Calculated properties

compound	case	method	remark	result
clean W(110) surface	reaction [C5H7O2]* + HfI4 → I* + [C5H7O2]HfI3* at a full inhibitor layer of acetylacetone (enol) (bound by Hacac → C5H7O2* + ½ H2; 2.7 per nm²), 1.48 nm² periodic slab model	r2SCAN+rVV10	-	Bader charge of the reacting W atom at the transition state 0.09 e; Bader charge of the reacting O atom at the transition state -1.27 e; Bader charge of the reacting Hf atom at the transition state 2.03 e; Bader charge of the reacting I atom at the transition state -0.47 e
amorphous WO3 with 4.1 OH/nm² (model of the native oxide on W)	reaction Hf(OiPr)4 → Hf(OiPr)3* + OiPr* (Hf(OiPr)4 = tetraisopropoxohafnium), 1.46 nm² periodic slab model	r2SCAN+rVV10	one patch of a glass that a learned potential made	Bader charge of the reacting W atom at the transition state 3.11 e; Bader charge of the reacting Hf atom at the transition state 2.63 e
α-cristobalite SiO2(101) with 4.9 Q3 silanols (single Si-OH) per nm²	reaction O-WF5* + AlEt3 → O-WEtF4* + AlEt2F (ligand swap with a co-reactant; following O-H* + WF6 → O-WF5* + HF; the grafted W is bonded to one O of the surface), 1.63 nm² simulation cell	r2SCAN+rVV10	the saddle covers only part of the step	Bader charge of the reacting W atom at the transition state 3.29 e; Bader charge of the reacting F atom at the transition state -0.68 e; Bader charge of the reacting Al atom at the transition state 2.37 e; Bader charge of the reacting C atom at the transition state -0.65 e